Calculated properties

With HSE06, we obtain for AgIn6Au5Sn3 (space group P1) a DOS within ~0.4 eV of EF of 0.307 states/eV per atom.

With r²SCAN+rVV10, we obtain for a neutral Pd-on-Au antisite in CrPdAu2 (space group P4/mmm) (32-atom cell) a DOS within ~0.4 eV of EF of 0.650 states/eV per atom, a spin polarization ratio near the Fermi energy of 73.34 %, a net spin magnetisation per cell of 33.33 μB and a highest spin magnetic moment among all atomic sites of 3.869 μB.

Calculations on Mo with revTPSS yield a DOS within ~0.4 eV of EF of 0.627 states/eV per atom.

With r²SCAN, we obtain for a chromium atom occupying an iron lattice site in tetragonal Co2FeGa2Ir2Mn (space group P-4m2, tetragonal) (sublattice concentration 1/4) a DOS within ~0.4 eV of EF of 0.487 states/eV per atom, a spin polarization ratio near the Fermi energy of 17.35 %, a net spin magnetisation per cell of 35.82 μB and a highest spin magnetic moment among all atomic sites of 3.451 μB.

With GGA-PBEsol, we obtain for enargite-type Cu3S4Sb a DOS within ~0.4 eV of EF of 0.333 states/eV per atom.

With TM, we obtain for trigonal Hf3N6Ti2V (space group P3m1, trigonal) a DOS within ~0.4 eV of EF of 0.454 states/eV per atom.

With HSEsol, we obtain for Zr2Pt3Se10 (space group P-3m1) a DOS within ~0.4 eV of EF of 0.090 states/eV per atom.

Calculations on a neutral aluminum vacancy defect (12-fold site) in trigonal Al6Ge2Pd (space group P31m, trigonal) (27-atom simulation cell) with r²SCAN yield a DOS within ~0.4 eV of EF of 0.233 states/eV per atom.

Calculations on monoclinic In2PtSc (space group C2/m, monoclinic) with TASK yield a DOS within ~0.4 eV of EF of 0.461 states/eV per atom.

With r²SCAN, we obtain for a neutral N vacancy (site 3 of 7) in HfZr5NbN7 (space group R3m) (42-atom cell) a DOS within ~0.4 eV of EF of 0.314 states/eV per atom.

Calculations on a tantalum atom occupying a tungsten lattice site in cubic Ir3W (space group Pm-3m, cubic) (sublattice concentration 1/8) with GGA-PBEsol yield a DOS within ~0.4 eV of EF of 0.683 states/eV per atom.

With optB86b-vdW, we obtain for a lead atom occupying a germanium lattice site in D019 Fe3Ge (space group P63/mmc, hexagonal) (x_Pb = 16.7%) a DOS within ~0.4 eV of EF of 0.844 states/eV per atom, a spin polarization ratio near the Fermi energy of -26.68 %, a net spin magnetisation per cell of 37.55 μB and a highest spin magnetic moment among all atomic sites of 2.116 μB.

With r²SCAN, we obtain for a neutral copper vacancy defect (4-fold site) in tetragonal Ca2Cu3Ge4Zn (space group P-4m2, tetragonal) (30-atom simulation cell) a DOS within ~0.4 eV of EF of 0.332 states/eV per atom.

With LDA, we obtain for tetragonal CoCuNi2Pt4 (space group P4mm, tetragonal) a DOS within ~0.4 eV of EF of 1.314 states/eV per atom, a spin polarization ratio near the Fermi energy of -27.41 % and a highest spin magnetic moment among all atomic sites of 1.806 μB.

Calculations on rhombohedral C5MoTi4 (space group R-3m, rhombohedral) with HSE12s yield a DOS within ~0.4 eV of EF of 0.178 states/eV per atom.

With HSE06, we obtain for trigonal Ca3Fe2O9Ru (space group P-3m1, trigonal) a DOS within ~0.4 eV of EF of 0.086 states/eV per atom, a spin polarization ratio near the Fermi energy of 48.66 % and a highest spin magnetic moment among all atomic sites of 3.825 μB.